Simulation summary

## Sr2ZnHfS5 (Cmc21)
HSE results
calculated energy band gap: 1.9 eV

## C<sub>14</sub>H<sub>9</sub>ClF<sub>2</sub>O<sub>2</sub>S (P-1, #2)
HSE results
calculated energy band gap: 4.3 eV

## C<sub>2</sub>Hf<sub>3</sub>In<sub>2</sub>Zr (P3m1, #156)
r²SCAN results
calculated energy band gap: 0.0 eV

## elpasolite CeCs<sub>2</sub>F<sub>6</sub>K
HSE results
calculated energy band gap: 3.7 eV

## Al<sub>5</sub>Fe<sub>6</sub>Nb (Immm, #71)
HSE results
calculated energy band gap: 0.0 eV

## Br<sub>6</sub>HgPd (C2/m, #12)
HSE results
calculated energy band gap: 1.1 eV

## ErSc<sub>2</sub>Se<sub>6</sub>Tl<sub>3</sub> (C2/m, #12)
HSE results
remark: 4f levels left out
calculated energy band gap: 1.2 eV

## C14H9CuNO5 (P21)
HSE results
calculated energy band gap: 3.8 eV

## CdNa<sub>2</sub>Sn (P6<sub>3</sub>/mmc, #194)
HSE results
calculated energy band gap: 0.0 eV

## AuGaNi (Cmcm, #63)
r²SCAN results
calculated energy band gap: 0.0 eV

## BaCuLaS<sub>3</sub> (Pnma, #62)
HSE results
calculated energy band gap: 2.2 eV

## C<sub>14</sub>H<sub>13</sub>ClN<sub>2</sub>PdS (P-1, #2)
r2SCAN+rVV10 results
calculated energy band gap: 1.6 eV

## AgCu<sub>4</sub>F<sub>8</sub> (C2/m, #12)
r2SCAN+U results
calculated energy band gap: 0.0 eV

## IrLu<sub>6</sub>O<sub>12</sub> (R-3, #148)
HSE results
calculated energy band gap: 2.0 eV

## C5H7N3O3 (P21/c)
HSE results
calculated energy band gap: 4.6 eV

## Cs4Y3NpS8 (R-3m)
r2SCAN+rVV10 results
calculated energy band gap: 0.8 eV